First-principles data

We ran r2SCAN on Pb3SnS4 in P21/m and found that its E_f is -0.6 eV atom⁻¹. We ran HSE06 on U2SiGeO7N in P1 (near configuration) and found that its calculated HOMO-LUMO gap is 0.985 eV, its M_tot per cell is 6 μ_B and its maximum local spin moment is 1.638 μ_B. We ran r2SCAN on the intermetallic Ni4Au2Sn7 (001) surface in C2/m (8.2-Å-thick slab) and found that its average nearest-neighbour interatomic distance is 2.556 angstrom, its slab thickness d between the centres of the outermost atoms is 6.942 angstrom and its separation of the closest pair of atoms is 2.511 angstrom. We ran HSE06 on the (001) surface of Y6Ru5Ag in Immm (14.3 Å film) and found that its density of states within about 0.2 eV of the Fermi energy is 0.510 states/eV per atom. We ran r2SCAN on ScIrCoGa in F-43m and found that its density of states within about 0.4 eV of the Fermi energy is 0.320 states/eV per atom. When the neutral Vac_Ti defect (site 3 of 4) in titanium vanadium aluminum carbide Ti4VAl2C3 in R3m (supercell of 40 atoms) is calculated with r2SCAN, the mean outward relaxation of the nearest neighbours around the defect is 0.079 angstrom and the largest displacement of a host atom is 0.080 angstrom. When the Cu_Ir defect in IrLaSiP in P4/nmm (1-in-8 replacement) is calculated with HSE06, the density of states within about 0.4 eV of the Fermi energy is 0.291 states/eV per atom. When intermetallic LaCuIn3 in Fmm2 is calculated with vdW-DF-cx, the volume is 24 Å3/atom. We ran r2SCAN on the neutral Te_Se defect in ordered Mg0.5Hg0.5Se0.5Te0.5 in Pmm2 (32-atom simulation cell, with respect to the elemental phases) and found that its formation energy is 0.4 eV. We ran r2SCAN on the lead mercury selenide PbHg4Se5 in Imm2 and found that its hole effective mass (harmonic mean over directions) is 1.792 m_e. When the neutral S_Se defect (site 4 of 4) in VW3S4Se4 in Cm (supercell of 24 atoms) is calculated with HSE06+D3(BJ) (remark: doubtful: the cells may be in different spin or electronic states, so their differences needn't come from the stated change), the density of states within about 0.4 eV of the Fermi energy is 0.171 states/eV per atom. When a 2D sheet of ordered Hf0.75Ti0.25SSe in Cm (1 layer thick) is calculated with r2SCAN+D3(BJ), the IP is 6.0 eV. We ran r2SCAN+rVV10 on the Al2InAsSb2 (010) surface in Imm2 (19.4-Å-thick slab) and found that its calculated band-gap energy is 0.9 eV. We ran rev-vdW-DF2 on the intermetallic LaPt3Al2 (110) surface in Cmcm (6.3-Å-thick slab) and found that its calculated band-gap energy is 0.0 eV. We ran SevenNet-l3i5 (machine-learned potential) on Ba3CaAg4Se2Te2F4 in I4mm and found that its transverse elastic wave velocity in the polycrystal is 1.560 km/s and its Debye temperature (elastic) is 181.7 K. We ran LDA on a neutral Si vacancy (site 3 of 4) in Ir3RhSi4 in Pm (32-atom cell, from the pure elements) (remark: doubtful: it includes the strain energy of another functional's geometry) and found that its formation energy is 4.1 eV. When a neutral S vacancy (site 6 of 6) in a sheet of TaSn3S6Se2 (36-atom cell) is calculated with r2SCAN, the density of states within about 0.4 eV of the Fermi energy is 0.231 states/eV per atom. We ran HSE06 on the (010) facet of barium ruthenium oxide BaRu2O6 in Pbam (10.1-Å-thick slab) and found that its calculated band-gap energy is 0.0 eV. When the γ-ZrH (101) surface in P4_2/mmc (8.1-Å-thick slab) is calculated with WC (remark: doubtful: it includes the strain energy of another functional's geometry), the surface formation energy is 1.7 J/m2. When a thin film exposing the (110) face of intermetallic Ba4Mg5Y (about 12 Å thick, orientation given in the ordered crystal's axes, with calcium in place of the outermost barium) is calculated with PBEsol, the E_vac − EF is 3.0 eV. We ran HSE06 on the (11-20) facet of lanthanum bismuth sulfide La3BiS2 in P-3m1 (8.6-Å-thick slab) (remark: doubtful: it includes the strain energy of another functional's geometry) and found that its surface formation energy is 0.9 J/m2. When a 2D sheet of ordered GaSe0.5S0.5 in Pm (1 layer thick) is calculated with LDA, the electron affinity (EA) is 4.0 eV. When the intermetallic Hf3IrAu2Al3 (10-10) surface in P-62m (11.6-Å-thick slab) is calculated with r2SCAN, the density of states within about 0.2 eV of the Fermi energy is 0.427 states/eV per atom. We ran MACE-MPA-0 (machine-learned potential) on Ir4Sb3AsTe4 in P1 and found that its K0 is 126 GPa.